Calculated properties

[PBEsol] orthorhombic Mn5FeGeGa [Amm2, no. 38]: density = 8.577 g/cm³, mean distance to the nearest neighbour = 2.461 Å, lattice constant a = 4.095 Å, lattice constant b = 5.099 Å, lattice constant c = 8.769 Å, mean distance from Mn to its 12 nearest neighbours = 2.525 Å